Calculated properties

HSE06 predicts that YB$_{3}$O$_{6}$ (space group No. 5) has a calculated lowest direct bandgap of 6.89 eV, a density of 2.91 g/cm³ and a signed distance to the hull of all other phases (positive above) of 13 meV atom⁻¹. r2SCAN+rVV10 gives AgKBr$_{4}$ (space group No. 14) a ΔH$_{f}$ of -0.79 eV atom⁻¹. r2SCAN predicts that Cr$_{2}$ZrH$_{4}$ (space group No. 88) (no spin) has a ΔH$_{f}$ of -0.08 eV atom⁻¹. r2SCAN+rVV10 predicts that MnThCN (space group No. 62) has a density of 9.83 g/cm³, a signed distance to the hull of all other phases (positive above) of 112 meV atom⁻¹ and a cohesive energy of 6.41 eV atom⁻¹.